First-principles data

Formula  Space group  Case  Functional  Remark  Result
monoclinic hafnium oxide  P2_1/c, #14  Sn–Y complex (Sn(Hf)–Y(Hf)), charge -1, atom: Y with 7 O at 2.17 to 2.37 Å, part of the defect  HSE06 ΔSCF on r2SCAN geometries  such values missed their lab check, which had only other elements  Y 3d core-level shift with respect to Y_Hf in the -1 charge state 0.10 eV
cubic yttrium oxide  Ia-3, #206  substitutional Hf on the Y site, charge -1, on the Y site with 6 O at 2.25 to 2.33 Å, atom: Y with 6 O at 2.24 to 2.46 Å, 3.5 Å from the defect  HSE06 ΔSCF on r2SCAN geometries  such values missed their lab check, which had only other elements  Y 3d XPS chemical shift vs. the equivalent site in the defect-free crystal -1.08 eV; Y 3d XPS chemical shift vs. the mean of all yttrium sites in the defect-free crystal -1.11 eV
ordered Hf0.5Zr0.5O2  Pc, #7  C–Y complex (C(O)–Y(Zr)), polar orthorhombic phase, Hf and Zr in alternate (001) planes, charge +1, on the O site with 2 Zr at 2.04 to 2.16 Å and 1 Hf at 2.13 Å, atom: Y with 7 O at 2.20 to 2.84 Å and 1 C at 2.60 Å, part of the defect  PBEsol ΔSCF on r2SCAN geometries  such values missed their lab check, which had only other elements  Y 3d core-level shift with respect to Y_Hf in the -1 charge state 0.73 eV